{"compound": "one Rh adatom at the triangular-microfaceted B step of the Pt(111) surface", "method": "r2SCAN+rVV10", "remark": "this method missed its lab check on metal adatoms; functionals disagree on its spin; the slab's magnetism may be an artefact", "Ead at the lower side of the step edge (isolated-atom reference, negative = stable) [eV]": -4.935}